First-principles data

r2SCAN gives TiPdSi (Pnma) a modulus of rigidity (G) of 94 GPa and an E of 241 GPa.